Calculated properties

Task: estimate the SevenNet-0 (machine-learned potential) result for Sr2AlNbO6 in P4/mmm.
Answer: modulus of rigidity (Hill average) 97.52 GPa, E_Hill 244.4 GPa, C11 320.7 GPa, C12 96.86 GPa, C13 100.1 GPa and C33 257.1 GPa

Q: What does PET-OMAD-S (machine-learned potential) give for MgHgSe2 in P-4m2?
A: The frequency of the lowest Γ-point optical mode (negative values denote imaginary frequencies) is 32.94 1/cm.

Q: What does PBE give for PbSnSTe in C2/m (uniaxially strained by +1% along [010], zero transverse strain)?
A: The elastic strain energy is 0.699 meV per atom and the uniaxial stress (+ tensile, − compressive) is 0.772 GPa.

Task: estimate the PET-MAD-S 1.6 (machine-learned potential) result for hcp Cu (remark: without LO-TO splitting).
Answer: highest-frequency Γ mode without LO–TO splitting 256 1/cm